Computed values

Formula & Symmetry & Case & Theory & Surface energy [J/m2] \\
\hline
Mg3 Pd1 & P6$_3$/mmc & (11$\bar{2}$0) surface plane, film 11.5 angstroms in thickness & r²SCAN & 0.95 \\